Computed values

Compound & Symmetry & Case & Method & Remark & Result & expt. \\
\hline
Ba2HfSTe2Se & Immm & +0.8% equibiaxial strain in (010) & CHGNet 0.3.0 (machine-learned potential) & - & energy difference ΔE with respect to the unstrained lattice 0.609 meV/atom; average in-plane normal stress (+ tensile, − compressive) 0.351 GPa & - \\
Y3AlTe6 & R-3 & - & HSEsol & - & computed direct band gap 1.667 eV & - \\
ErCu2As2 & P-3m1 & - & r²SCAN & - & density of states N(E) averaged over approximately E_F ± 0.2 eV 0.493 states/eV per atom; spin polarisation in the vicinity of the Fermi level -5.63 %; maximum local spin moment 2.854 Bohr magnetons & - \\
W2Mo2CrN5 & P3m1 & - & LDA (VWN) & - & density of states N(E) averaged over approximately E_F ± 0.2 eV 0.642 states/eV per atom & - \\
PtCu6 & R-3 & - & PET-OMat-S (machine-learned potential) & - & compression modulus 157 GPa & - \\
Ir2Co8NiPt & C2 & - & GGA-PBEsol & - & average volume per atom 11.5 Å³/atom & - \\
VCoNiSi3 & R3m & - & DFT-LDA & doubtful: the gap is so narrow that the bands may be crossed or inverted & computed direct band gap 0.871 eV & - \\
WReSeS3 & - & sheet & r2SCAN+rVV10 & - & heat of formation -0.55 eV per atom & - \\
Sc2O2Se & P-3m1 & - & SevenNet-l3i5 (machine-learned potential) & without LO-TO splitting & highest optical phonon frequency at Γ 488 cm-1 & - \\
Mg2CdZnS4 & P3m1 & P3m1-type order, 10% pairs of dissimilar atoms & PET-OMAD-S (machine-learned potential) & - & heat of formation -1.06 eV per atom & - \\
Y3Fe5O12 & Ia-3d & - & r²SCAN & - & lattice constant a 12.41 Å; crystal density 5.128 g cm⁻³; average nearest-neighbor distance 1.964 Å & a = 12.376 Å (garnet, 0 K), density = 5.17 g/cm³ (cubic, single crystal, 298 K) \\
Pd9AuSn2 & P-3m1 & - & HSE & - & density of states N(E) averaged over approximately E_F ± 0.4 eV 0.326 states/eV per atom & - \\
FeCo2Ni & P4/mmm & lattice fixed to that of WCo2Ni & PBEsol+SOC & - & density of states N(E) averaged over approximately E_F ± 0.2 eV 0.981 states/eV per atom; maximum local spin moment 2.670 Bohr magnetons; maximum absolute local orbital moment 0.082 Bohr magnetons & - \\
BaY2Se3 & P-3m1 & P3m1-type order, 33% pairs of dissimilar atoms & r²SCAN & - & density of states N(E) averaged over approximately E_F ± 0.4 eV 0.431 states/eV per atom & - \\
ScInS2 & R3m & at a pressure of 3 GPa & GGA-PBEsol & - & average volume per atom 20.4 Å³/atom & - \\
Ni4Au3 & I4/mmm & ferromagnetic order & r2SCAN-L & - & net spin moment 0.33 μB per atom & - \\